Formula; Symmetry; Functional; Result
Li7Mn20O40; P1, triclinic; r²SCAN+U; "relative volume increase over the lattice with all lithium extracted 11.7 %; average voltage for full Li extraction 3.23 V; average binding energy of lithium to the host lattice 3.23 eV; decomposition energy after full lithium extraction (negative if stable) -67 meV/atom"
Li7Mn9Rh7O32; P1; r²SCAN+U; "relative volume increase over the lattice with all lithium extracted 0.0 %; average voltage for full Li extraction 4.59 V; average binding energy of lithium to the host lattice 4.59 eV; decomposition energy after full lithium extraction (negative if stable) 164 meV/atom; largest linear strain after removal of all lithium 0.2 %"
Li2NiMn3O8; P4332; r²SCAN+U; "relative volume increase over the lattice with all lithium extracted 6.2 %; average voltage for full Li extraction 4.85 V; average binding energy of lithium to the host lattice 4.85 eV; decomposition energy after full lithium extraction (negative if stable) 120 meV/atom; largest linear strain after removal of all lithium 2.0 %"